{"formula": "InGaP₂(001) [zincblende (100)] on MgS(100)", "xc": "r2SCAN+rVV10 with HSE06 band edges", "valence band lineup (InGaP₂ measured from MgS) [eV]": 1.73, "conduction band lineup (InGaP₂ measured from MgS) [eV]": -0.32}